| Crystal | Space group | experimental value | Method | Result |
|---|---|---|---|---|
| LuSe<sub>2</sub> | C2/m, #12 | - | r2SCAN | density ρ 6.82 g/cc; E<sub>compound</sub> − E<sub>competing</sub> phases 62 meV atom⁻¹; atomization energy per atom 4.81 eV/atom |
| Bi4Te | P-3m1 | - | HSE06+D3 | density ρ 9.75 g/cc; E<sub>compound</sub> − E<sub>competing</sub> phases 1 meV atom⁻¹ |
| BaZnOTe | P6<sub>3</sub>mc, #186 | - | r2SCAN | density ρ 5.55 g/cc; E<sub>compound</sub> − E<sub>competing</sub> phases 36 meV atom⁻¹; atomization energy per atom 4.00 eV/atom |
| ZrMo2O8 | P-31c | ZrMo2O8 (phase not stated): density 3.9 g/cm³ | r²SCAN+rVV10 | density ρ 4.05 g/cc; E<sub>compound</sub> − E<sub>competing</sub> phases 29 meV atom⁻¹; atomization energy per atom 6.24 eV/atom |
| Ni3Rh5 | Cmmm | - | PBEsol | density ρ 11.48 g/cc; E<sub>compound</sub> − E<sub>competing</sub> phases 62 meV atom⁻¹; DOS(E<sub>F</sub>) 1.65 per eV per atom |
| PbSnTe<sub>2</sub> | R-3m, #166 | - | r²SCAN+rVV10 | density ρ 7.32 g/cc; E<sub>compound</sub> − E<sub>competing</sub> phases 5 meV atom⁻¹; atomization energy per atom 3.28 eV/atom |
| CaLaCrMoO6 | Pc | - | r2SCAN | density ρ 5.92 g/cc; E<sub>compound</sub> − E<sub>competing</sub> phases 45 meV atom⁻¹; atomization energy per atom 6.09 eV/atom |
| SrCd<sub>2</sub>In | Amm2, #38 | - | r2SCAN | density ρ 6.56 g/cc; E<sub>compound</sub> − E<sub>competing</sub> phases 20 meV atom⁻¹; atomization energy per atom 1.98 eV/atom; DOS(E<sub>F</sub>) 0.39 per eV per atom |
| LiSrAs | Pnma, #62 | - | r2SCAN | density ρ 4.04 g/cc; E<sub>compound</sub> − E<sub>competing</sub> phases -63 meV atom⁻¹; atomization energy per atom 3.29 eV/atom |
| KLi<sub>2</sub>As | Pmmn, #59 | - | r²SCAN+rVV10 | density ρ 2.32 g/cc; E<sub>compound</sub> − E<sub>competing</sub> phases -13 meV atom⁻¹; atomization energy per atom 2.52 eV/atom |
| ZnPt<sub>3</sub>O<sub>6</sub> | Cmmm, #65 | - | r²SCAN+U | density ρ 11.06 g/cc; E<sub>compound</sub> − E<sub>competing</sub> phases -33 meV atom⁻¹ |
| Zn<sub>3</sub>In<sub>2</sub>F<sub>8</sub> | R-3m, #166 | - | r2SCAN | density ρ 4.15 g/cc; E<sub>compound</sub> − E<sub>competing</sub> phases 47 meV atom⁻¹; atomization energy per atom 3.57 eV/atom |
| Zr<sub>3</sub>InC<sub>2</sub> MAX phase | - | - | r2SCAN | density ρ 6.86 g/cc; E<sub>compound</sub> − E<sub>competing</sub> phases -14 meV atom⁻¹; atomization energy per atom 6.70 eV/atom; DOS(E<sub>F</sub>) 0.25 per eV per atom |
| SrNiPdBi2 | P4/nmm | - | r²SCAN+rVV10 | density ρ 9.47 g/cc; atomization energy per atom 3.75 eV/atom; DOS(E<sub>F</sub>) 0.48 per eV per atom |
| ScPb | P4/mmm, #123 | - | r2SCAN | density ρ 8.58 g/cc; E<sub>compound</sub> − E<sub>competing</sub> phases 97 meV atom⁻¹; atomization energy per atom 3.85 eV/atom; DOS(E<sub>F</sub>) 0.48 per eV per atom |
| BaAgSeF | P4/nmm, #129 | - | rev-vdW-DF2 | density ρ 6.44 g/cc; E<sub>compound</sub> − E<sub>competing</sub> phases -52 meV atom⁻¹ |